First-principles data

Nb2FePd9 [P4/mmm] by DFT (r2SCAN) → number of electrons in occupied 4d states per Nb atom 4.0, occupied Nb 4d band center relative to the Fermi level -3.67 eV, number of electrons in occupied 3d states per Fe atom 6.4, occupied Fe 3d band center relative to the Fermi level -3.71 eV, number of electrons in occupied 4d states per Pd atom 9.2, occupied Pd 4d band center relative to the Fermi level -3.74 eV
Bi3InPd4Sr2 [No. 115] by r2SCAN+rVV10 → number of electrons in occupied 6s states per Bi atom 1.7, occupied Bi 6s band center relative to the Fermi level -11.34 eV, number of electrons in occupied 6p states per Bi atom 3.7, occupied Bi 6p band center relative to the Fermi level -3.08 eV